First-principles data

## monoclinic Ge$_{3}$SiO$_{8}$ [C2, monoclinic]
HSE06@PBE results
computed band gap: 5.77 eV

## TaMoSe4 [Cm]
r²SCAN results
computed band gap: 0.00 eV

## Te2GeO6 [P21/c]
HSE results
computed band gap: 5.06 eV

## tetragonal Al$_{4}$GaP$_{5}$ (100) [I-4m2, tetragonal], slab thickness = 3.9 Å
GGA-PBE results
computed band gap: 2.20 eV

## pyrochlore Sn$_{2}$Bi$_{2}$O$_{7}$ [Fd-3m, cubic]
LAK results
computed band gap: 3.33 eV
experiment: Sn2Bi2O7 (phase not stated): optical gap = 2.79 eV (powder, direct-transition Tauc plot, UV-vis diffuse reflectance)

## monoclinic ZrHf$_{3}$Se$_{8}$ [P2/m, monoclinic], two-dimensional crystal, 1L nanosheet
HSE06@PBE results
computed band gap: 1.23 eV

## tetragonal InTlSe$_{2}$ (101) [I4/mcm, tetragonal], slab thickness = 10.4 Å
LDA results
computed band gap: 1.17 eV
experiment: bulk InTlSe2 (I4/mcm): band gap = 1.22 eV (single crystal, 300 K, indirect)

## beta-TaNO (001), slab thickness = 10.3 Å
PBE0@PBE results
computed band gap: 3.85 eV
experiment: bulk TaNO (P21/c): band gap = 2.5 eV (approximate value)

## L10 NiFe [P4/mmm], (101) surface, 12.3 Å film
revPBE results
computed band gap: 0.00 eV

## monoclinic Sc$_{3}$BiSe$_{2}$Te$_{4}$ [Pm, monoclinic]
HSE results
computed band gap: 1.64 eV

## IrPtAl2 [P4/mmm]
LDA results
computed band gap: 0.00 eV

## monoclinic ZrHfO$_{4}$ [P2$_{1}$/m, monoclinic]
HSE06@PBE results
computed band gap: 6.27 eV

## NbSSe, two-dimensional crystal
LDA results
computed band gap: 0.00 eV

## orthorhombic AlGaInAs$_{3}$ (100) [Imm2, orthorhombic], slab thickness = 6.2 Å
HSE06@PBE results
computed band gap: 0.73 eV

## InP (110), slab thickness = 8.4 Å
LDA results
computed band gap: 1.27 eV
experiment: bulk InP (F-43m): band gap = 1.34 eV (298 K)

## rhombohedral GaInAsSb (11-20) [R3m, rhombohedral], slab thickness = 8.8 Å
PBEsol+D3 results
computed band gap: 0.77 eV

## monoclinic CdPbTeSO$_{6}$ [Pm, monoclinic]
PBE0@PBE results
computed band gap: 4.06 eV

## GaAlPSb [P3m1], (11-20) surface, 8.2 Å film
HSE results
computed band gap: 1.84 eV

## rhombohedral BiSnSbS$_{4}$ [R3m, rhombohedral], two-dimensional crystal, number of layers: 2
LDA results
computed band gap: 0.36 eV

## monoclinic VCa$_{2}$N$_{3}$ [C2/c, monoclinic]
PBE0 results
computed band gap: 3.49 eV

## CdI2-type MgBr2 [P-3m1], sheet, 2 layers
HSE06@PBE results
computed band gap: 5.87 eV
experiment: bulk MgBr2 (P-3m1): band gap = 8.2 eV

## Zr6CoAl2 [P-62m]
rSCAN results
computed band gap: 0.00 eV

## reidite (ZrSiO$_{4}$), (101) surface plane, slab thickness = 12.9 Å
r2SCAN+rVV10 results
computed band gap: 4.09 eV
experiment: bulk ZrSiO4 (phase not stated): band gap = 6.5 eV

## tetragonal Co$_{3}$IrRu (110) [I4mm, tetragonal], slab thickness = 5.5 Å
GGA-PBEsol results
computed band gap: 0.00 eV